Calculated properties

compound  symmetry  system  method  remark  conduction band minimum below the vacuum level [eV]  lab value
AgAlS2 (silver aluminum sulfide)  Pna21, no. 33  (010)-oriented surface, 7.9 Å film  PBEsol  -  3.99  -
In3NP2(100) slab  Imm2, no. 44  7.9 Å film  r2SCAN  -  4.22  -
NiPSe3 (nickel phosphorus triselenide)  C2/m, no. 12  free-standing 2D crystal, 1 layer  r2SCAN  not the ground state  4.64  -
Ga3AlN4(010) slab  Cm, no. 8  7.9 Å film  r2SCAN  -  3.62  -
In3Ga2As2Sb3(100) slab  I-4m2, no. 119  8.7 Å film  optB88-vdW  -  4.28  -
NaPSe3(010) slab  C2/m, no. 12  15.3 Å film  GAM  -  3.08  -
AgInSe2  R3m  (11-20) surface, 4.3 Å film  vdW-DF-C09  -  3.87  -
Li4CaSb2(11-20) slab  R-3m, no. 166  9.3 Å film  PBEsol  -  2.95  -
baddeleyite-type hafnium oxide(100) slab  -  10.0 Å film  PBEsol  -  3.65  HfO2 (phase not stated): electron affinity 2.5 eV
HfSnPtSe6  -  free-standing 2D crystal  rev-vdW-DF2  -  5.04  -
AsSeCl  P63mc, no. 186  free-standing 2D crystal, 2 layers  LDA  doubtful  6.15  -
Sc2GaAlN4(010) slab  C2/m, no. 12  4.6 Å film  PBEsol  -  3.27  -